Computed values

TiIrO₄ [Cmmm, orthorhombic], +1.5% uniaxial strain along [001], other dimensions held | PBEsol | density of states within about 0.2 eV of the Fermi level 0.381 states/eV per atom | energy relative to the unstrained cell 3.768 meV/atom
MoAs [P6₃/mmc, hexagonal] | LDA | density of states within about 0.2 eV of the Fermi level 0.495 states/eV per atom
Ge, freestanding sheet | PBE | density of states within about 0.2 eV of the Fermi level 0.148 states/eV per atom
Co₃NiB₂ [Fmm2, orthorhombic], +0.75% uniaxial strain along [010] | vdW-DF-cx | density of states within about 0.2 eV of the Fermi level 1.211 states/eV per atom | spin polarisation near the Fermi level -49.72 % | largest spin moment on one atom 0.779 μB